First-principles data

r2SCAN run on substitutional chlorine impurity (Cl_O) in amorphous In2O3, charge +1, as a chloride ion, with Cl bonded to In at 2.49 Å, In at 2.58 Å, In at 2.66 Å (remark: a learned potential made the glass; a lower form of another sort isn't counted) finished: highest harmonic wavenumber of the defect's atoms, with the host held = 299 cm-1, Bader charge of that Cl = -0.67 e